Computed values

CoNiSi4 (R-3m, rhombohedral)
functional: DFT (r2SCAN)
volume: 12.6 Å³ per atom